Computed values

With ωB97M-V//r2SCAN+rVV10, we obtain for N₂O-adsorbed α-quartz SiO₂ (0001) surface, 9.7 geminal silanol groups/nm² (molecular adsorption, coverage 0.70 nm⁻²) (remark: the same calculation in r2SCAN+rVV10 missed its lab check) an E_ads (negative for stable adsorption) of -0.24 eV.
Calculations on an O atom (bonded to 2 In, 1 Ga and 1 Zn; 2.71 Å from the defect) at an O vacancy holding two H (charge 0; as two H on metals; the missing O was bonded to 2 In and 1 Zn; nearest metals In at 2.1 Å, In at 2.1 Å, Zn at 2.2 Å, In at 3.2 Å and Zn at 3.2 Å) in amorphous InGaZnO_x (In/Ga/Zn molar ratio 5/1/3) with LAK on r2SCAN geometries (remark: such values missed their lab check; a learned potential made the glass; the sign means little, as η is near 1) yield a C_Q(¹⁷O) of -1.78 MHz.
Calculations on H at an interstitial site in amorphous InGaZnO₄ formed by cooling at 270 K/ps (q = -1, O–H group with O–Zn = 2.15 Å, O–In = 2.18, 2.37 Å, H···O = 1.81 Å to the next O) with r²SCAN (remark: a learned potential made the glass; this method's wavenumbers just missed their lab check) yield a harmonic ν(O-H) of 3479 cm⁻¹, a bond length d(O-H) of 0.977 angstrom and a q_Bader(H) of 0.59 e.
Calculations on gaseous 2-C5F8 (name: octafluoro-2-pentyne) with binary-encounter-Bethe (BEB) theory on Hartree-Fock orbitals with an ωB97M-V threshold (remark: not checked against measurements) yield a σ_ion (total, electron impact, 200 eV) of 12.9 Å², a σ_ion (total, electron impact, 500 eV) of 8.62 Å² and a σ_ion (total, electron impact, 1000 eV) of 5.53 Å².
Calculations on a surface Ru atom (bonded to 6 Al and 4 Ru, and to Mo of the adsorbate; 0.3 Å below the adsorbate-free surface's top heavy atom) beside intact adsorbed MoF6 on bare RuAl(110) surface (surface coverage 1.00 nm⁻²) with r2SCAN+rVV10 (remark: partly dissociated, with a bond stretched by over 18%; at best metastable, as a reacted form is lower) yield a minimum bond distance r_min(Ru–Al) of 2.45 angstrom, a distance from Ru to its farthest bonded Al neighbor of 2.74 angstrom, a shortest Ru-Ru bond distance of 2.66 angstrom, a longest Ru–Ru bond length of 2.99 angstrom and a Ru–Mo(ads) bond length of 2.30 angstrom.
Calculations on an ordered monolayer of the sulfonic acid C8H18O3S (R-SO3H → RSO3* + H*, R = octyl, H* on a surface anion) on HfO₂(001) (monoclinic, clean surface) with optB88-vdW on rev-vdW-DF2 geometries (remark: this kind of calculation missed its lab check; at one density or more, includes a rearrangement of the surface) yield a most favorable packing density by energy per molecule (2.53 or 3.79) of 2.53 molecules/nm².
Calculations on a C atom (in C6H19N2Si, which has no bond to the surface; bonded to 3 H and N; C-N 1.49 Å; one of 3 alike) of reacted SiMe2(NMe2)2 (turned into C6H19N2Si (with H from the slab, with no bond to the surface)) on (001)-oriented anatase TiO₂ after surface hydroxylation (4.7 × 10¹⁴ terminal OH groups/cm²) (surface coverage 0.78 nm⁻²) with r2SCAN ΔSCF on r2SCAN+rVV10 geometries (remark: not checked against measurements; the real surface's full reconstruction is left out; other products may be lower) yield a C 1s XPS chemical shift vs. C bonded to 3 H and one N in gas-phase BDMADMS of 0.98 eV, a C 1s core-level shift in the initial-state approximation, referenced to C bonded to 3 H and N in gaseous Me2Si(NMe2)2 of 2.02 eV and a screening contribution to ΔBE(C 1s) relative to C bonded to 3 H and N in gaseous (CH3)2Si[N(CH3)2]2 of -1.04 eV.
With PBEsol, we obtain for the band of the Si-H stretch of SiH3 bonded to Ge (2 modes per cell) at the reacting site after the step Si2H6(g) → SiH3* + SiH3* (at two bonded surface atoms (bare Ge and bare Ge)) on Si(110) covered with hydrogen except at the reacting site (simulation cell of 1.3 nm²) (remark: the product may have lower forms) an intensity-weighted band centre (harmonic) of 2166 cm⁻¹.
Calculations on Nᵢ in Pt (platinum) in Fm3̄m, No. 225 (ground-state configuration, N adjacent to 4 Pt) with r²SCAN (remark: run without spin, though r2SCAN would give the crystal moments) yield a N vibrational energy ħω (lowest of three modes, frozen host lattice) of 83 meV, an intermediate ħω of the three localized N modes in a rigid host lattice of 83 meV and a highest N vibrational frequency ħω in the rigid-lattice approximation of 83 meV.
With detailed balance with unit sticking on r2SCAN+rVV10//rev-vdW-DF2, we obtain for cyclo-CH₂CH₂CH₂CH₂CH₂CH₂CHCH_ads at the Ru(0001) surface (remark: the same calculation in rev-vdW-DF2 missed its lab check on binding energies) a lg(k_des/s⁻¹) at T = 200 °C of -6.0, a lg(k_des/s⁻¹) at T = 300 °C of -1.8 and a lg(k_des/s⁻¹) at T = 400 °C of 1.1.
Calculations on the ligand-exchange pathway from BBr₃ + SiH₃N(CH₃)₂ to BBr₂N(CH₃)₂ + SiH₃Br in the gas phase with ωB97M-V//ωB97X-D3(BJ) (remark: not checked against measurements) yield a 298 K activation enthalpy for the singlet channel measured from the separated-reactant asymptote of -38.2 kJ/mol.
With r²SCAN, we obtain for the Ge_Al-V_Al complex in Al (aluminum) (lowest-energy structure on the migration pathway) (remark: the same calculation in PBEsol missed its lab check) a relaxation volume ΔV_rel of -2.7 Å3.
With r2SCAN+rVV10, we obtain for the reaction Mg* + 2 Cl* + NH3(g) → Mg vacancy + MgCl2(NH3)(g) at a top Mg atom (originally bonded to 5 Cl) on (101̄4) facet of MgCl₂ (cell area 1.56 nm²) (remark: not checked against measurements) an energy change of the overall reaction per etched atom of 2.06 eV.
With HSE06, we obtain for Siᵢ in rhombohedral antimony telluride in R3̄m, No. 166 (remark: a further charge may be stable; a lower state may be missing; this method missed its lab check) a highest stable defect charge state of 2 e and a lowest stable charge state of 0.00 e.
With r2SCAN+rVV10//rev-vdW-DF2, we obtain for the reaction CH3CH(CH3)NC(CH3)NC(CH2)CH3* → CH3CH(CH2)NC(CH3)NC(CH2)CH3* + H* on Cu(111) (remark: the same calculation in rev-vdW-DF2 missed its lab check) a reaction barrier measured from the adsorbed reactant of 1.24 eV.
Calculations on scandium-doped wurtzite AlN (33.3% of cation sites) (unstressed, one Al₃₂Sc₁₆N₄₈ SQS, uniform polarity inversion across the flat-layer hexagonal state) with r²SCAN yield a spontaneous polarisation along c, taken as half the switched charge of 111.3 μC/cm2.
With r2SCAN+rVV10, we obtain for B_Sn in free-standing monolayer 1T-SnS₂ (remark: such values missed their lab check) a transition level ε(1-/1+) measured from the VBM of 1.27 eV, a transition level ε(1-/1+) measured down from the CBM of 0.68 eV and a (+1/-1) charge transition level relative to the vacuum level of -5.84 eV.
Calculations on La_Ga in GaAl₇N₈ in Cm, No. 8 (ordered alloy) with HSE06 yield an emission bandwidth at 300 K for electron capture by a center of charge +1 of 0.58 eV.
With r²SCAN, we obtain for the Si vacancy defect on the CrB-type LuSi(001) surface terminated by both Lu and Si atoms (bulk-truncated surface) (remark: not checked against measurements; may include the magnetism of the slab's underside; uses lower magnetic states in which it wasn't relaxed; this ideal face wouldn't be stable in equilibrium) an attempt frequency ν0 (Vineyard) across [100] of 45 THz and a magnitude of the imaginary phonon frequency at the diffusion saddle point, across [100] of 3.2 THz.
With HSE06 on r2SCAN geometries, we obtain for an O atom (bonded to 3 In and 1 Zn; to 4 In without the defect; 2.19 Å from the defect) at an O vacancy (charge +2; the missing O was bonded to 1 In and 3 Zn; nearest metals Zn at 2.0 Å, Zn at 2.2 Å, In at 2.4 Å, Zn at 2.7 Å and Zn at 3.3 Å) in amorphous In-Zn oxide (In:Zn = 1:2) (remark: such values missed their lab check; a learned potential made the glass; includes a lasting rearrangement of the glass) a C_Q(¹⁷O) of -2.99 MHz.
Calculations on a freestanding (111)-oriented ZrO₂ thin film 8 cation layers thick, cut from the ferroelectric orthorhombic Pca2_1 phase (polar along c, F⁻ addition (positive face) paired with O-to-F exchange (negative face), 1 of each per cell, in-plane area 46 Å²) with r2SCAN+rVV10 (remark: not checked against measurements) yield a mean M–(μ_4-O) bond distance on the face with negative bound charge of 2.19 angstrom and an average partial charge (Bader) of O with cation coordination number 4 at the negative polar surface of -1.34 e.
With r2SCAN+rVV10, we obtain for O-deficient monoclinic Hf₀.₅Zr₀.₅O₂ (P21/c) with 1.56% of O sites vacant and uncompensated (on a (111) polar-phase template at 0% epitaxial strain, in its own energetically favored orientation, one Hf₁₆Zr₁₆O₆₃ quasirandom configuration) (remark: the monoclinic phase is strongly distorted) an average volume per cation of 35.25 Å3 and an average in-plane stress (positive = tensile, negative = compressive) of 3.2 GPa.
With r²SCAN, we obtain for nickel-on-silicon-site plus silicon monovacancy pair in NiSi (nickel monosilicide) in Pnma, No. 62 (remark: not checked against measurements; its lowest form is Ni vacancy plus 2 × Ni on Si's site; uses lower magnetic states in which it wasn't relaxed) a pair binding energy for Ni vacancy and 2 × Ni on Si's site (> 0 is attractive) of 1.56 eV.
With ωB97M-V without VV10//ωB97X-D3(BJ), we obtain for gaseous MoBr2(CO)2 (name: dibromodicarbonylmolybdenum) an electric dipole moment of 0.42 D.